Calculated properties

Q: What does r²SCAN give for InI [Cmcm]?
A: The formation energy is -0.7 eV/atom.
Experimentally, it has a formation enthalpy of -116 kJ/mol (orthorhombic).

Task: estimate the r²SCAN result for ZrNbCN [P3m1].
Answer: resistivity at 300 K 24 μΩ cm